According to PBE, In2PdSn in P3m1, No. 156 has a DOS near EF (about ±0.2 eV) of 0.508 states/eV per atom. At the PBE level, TaW3C2 in P63/mmc (at 4 GPa) shows a calculated bandgap energy of 0.0 eV. According to LDA, C5Ge3Si8 in Pm, No. 6 (at 10 GPa) has a DOS near EF (about ±0.4 eV) of 0.174 states/eV per atom. At the r2SCAN level, MoO6W in P4/mmm, No. 123 ((001)-plane biaxial strain: +1.5%, cell clamped out of plane) shows an E(ε) − E(0) of 12.41 meV atom⁻¹ and a mean in-plane stress σ∥ (positive = tensile) of 9.303 GPa. At the PBEsol level, Cu3Ni3Sn2 in Pmm2, No. 25 ([001] axis strained uniaxially by +1%) shows a DOS near EF (about ±0.2 eV) of 0.519 states/eV per atom, an E(ε) − E(0) of 0.448 meV atom⁻¹ and a σ (uniaxial, tension positive) of 1.146 GPa. At the PET-MAD-S 1.6 (machine-learned potential) level, BiInSTe2 in R3m, No. 160 (remark: doubtful: it includes the strain energy of another functional's geometry) shows an enthalpy of formation of -0.4 eV per atom. Experiment gives F2Fe (amorphous) a saturation moment per atom of 1.3 μB (film, approximate; saturated at high field, below 21 K, magnetization). According to PBEsol, rutile-type F2Fe (keeping the MnF2 lattice) has a net magnetic moment μ of 0.0 μ_B/atom. At the PBE level, Co2IrPd2Si5 in P4mm, No. 99 (at 3 GPa) shows a DOS near EF (about ±0.2 eV) of 0.570 states/eV per atom.